Computed values

HfCo4Ga3 (space group I4/mmm) was studied in PBEsol, where its theoretical density equals 10.53 g cm⁻³, its mean nearest-neighbor separation equals 2.495 Å, its unit-cell edge length a equals 3.999 Å, its lattice parameter c equals 12.29 Å and its Hf-site bond length averaged over the 8 nearest neighbours equals 2.579 Å.
monoclinic Co3Pt8 (space group C2/m, #12) was studied in PBEsol, where its mean atomic volume equals 14 Å³/atom.
Within LDA, trigonal BaF6NaV (space group P312, #149) (+0.5% equibiaxial strain in (0001)) is found to have a mean atomic volume of 15 Å³/atom.
Within LDA, SnPbSeTe (space group P4/nmm) (-0.75% biaxial strain in the (001) plane) (remark: doubtful) is found to have a real refractive index (589 nm) of 4.564 and a k at 589 nm of 4.698.
cubic Au3Sn (space group Fm-3m, #225) was studied in PBEsol (remark: doubtful), where its Fermi-surface average of vF equals 11.09 10⁵ m/s.
Within r2SCAN, tetragonal B2Co2LaO3Y2 (space group I4/mmm, #139) (+1% equibiaxial strain in (001)) is found to have a density of states within about 0.2 eV of the Fermi energy of 0.290 states/eV per atom, an elastic strain energy of 2.506 meV atom⁻¹ and a mean in-plane stress σ∥ (positive = tensile) of 3.273 GPa.
orthorhombic In3La2Pt3 (space group Amm2, #38) was studied in r2SCAN, where its mean atomic volume equals 23 Å³/atom.
B2 GaRh was studied in r2SCAN, where its unit-cell edge length a equals 3.006 Å, its theoretical density equals 10.55 g cm⁻³ and its mean nearest-neighbor separation equals 2.603 Å. Experiment gives it a = 3.006 Å (B2).